Calculated properties

amorphous oxide with a metal composition of In:Ga:Zn = 2:3:1, O atom (bonded to 3 In and 1 Ga at 1.90 to 2.25 Å), sample 8, generated by quenching, no defect introduced | r²SCAN (remark: such values missed their lab check; a learned potential made the glass) | quadrupole coupling C_Q of ¹⁷O 2.55 MHz | field-gradient asymmetry η 0.42